DFT results

formula; symmetry; system; theory; remark; ΔE_sub [eV]
stannite-type CZTSe; -; vanadium dopant on a Sn site, sublattice concentration 1/4; vdW-DF-cx; doubtful: it includes the strain energy of another functional's geometry; -0.1
ordered Mg0.2Hg0.8Te; F222; Al dopant on a Hg site (AlHg) (site 1 of 2), sublattice concentration 1/12; r²SCAN; doubtful: it includes the strain energy of another functional's geometry; -0.2
CSi7; R3m; H dopant on a C site (HC), sublattice concentration 1/4; PET-MAD-S 1.6 (machine-learned potential); -; -0.6
Zr4Co7Si6; Im-3m; Hf substituting for Zr, 1 in 8; PBEsol; -; 0.0
ordered Sn0.25Ge0.25Si0.5O2; Immm; Ga dopant on a Sn site (GaSn), sublattice concentration 1/4; LDA; doubtful: it includes the strain energy of another functional's geometry; -0.2
GaSe; -; Si substituting for Ga in a sheet, under +2% of biaxial strain in its plane, 1 in 18; PBEsol; -; 1.6
ordered Ga0.2Al0.8P; Cm; Si dopant on an Al site (SiAl) (site 1 of 2), sublattice concentration 1/12; SevenNet-0 (machine-learned potential); -; 1.1
WTi3O8; Cmmm; Bi dopant on a Ti site (BiTi) (site 1 of 2), sublattice concentration 1/6; LDA; doubtful: it includes the strain energy of another functional's geometry; 6.5
InSb (indium antimonide); P3m1; Ge dopant on an In site (GeIn), sublattice concentration 1/18; LDA; doubtful: it includes the strain energy of another functional's geometry; 0.8
NaCrS2; R-3m; Cl substituting for S, under -3% of biaxial strain in the (0001) plane, 1 in 14; PBEsol; -; 0.3
RuB2 (ruthenium diboride); Pmmn; P dopant on a B site (PB), sublattice concentration 1/16; r²SCAN; doubtful: it includes the strain energy of another functional's geometry; 1.5
Mg4InSb; R-3m; Ge substituting for Sb, 1 in 4; LDA; -; 0.2
CaCo2As2; I4/mmm; Ni substituting for Co, 1 in 10; r²SCAN; -; -0.3
ordered Ge0.5Si0.5C; P-4m2; In dopant on a Ge site (InGe), sublattice concentration 1/8; PET-OMat-S (machine-learned potential); -; 2.4
hexagonal niobium diboride; -; Ti dopant on a Nb site (TiNb), sublattice concentration 1/8; MACE-MPA-0 (machine-learned potential); -; -1.2
zinc-blende MgSe; F-43m; Au substituting for Mg, 1 in 27; PBE; doubtful: it includes the strain energy of another functional's geometry; 4.0
NaFeO2; C2/m; Zn substituting for Na, 1 in 8; PBE; -; 1.2
ordered Sb2Se1.5Te1.5; P-1; Cl dopant on a Se site (ClSe) (6-fold site), sublattice concentration 1/9; r²SCAN+rVV10; doubtful: it includes the strain energy of another functional's geometry; -0.4
TiMoN2; P6_3/mmc; In dopant on a Mo site (InMo), sublattice concentration 1/8; PBE; -; 4.0
ordered In0.5Ga0.25Al0.25Sb; P1; Ge dopant on a Ga site (GeGa), sublattice concentration 1/4; r²SCAN; doubtful; 1.2
Cd2SSe; P3m1; Te substituting for Se (site 1 of 3), 1 in 9; PBEsol; -; 0.6
Ba2TiSnO6; Fm-3m; Ga dopant on a Sn site (GaSn), sublattice concentration 1/4; PBEsol; -; 1.4
cubic LuCu5; -; Zn dopant on a Cu site (ZnCu) (6-fold site), sublattice concentration 1/20; PBEsol; doubtful: it includes the strain energy of another functional's geometry; -0.2
4H-silicon carbide; -; P dopant on a Si site (PSi) (site 2 of 2), sublattice concentration 1/16; PET-OMat-S (machine-learned potential); -; 0.9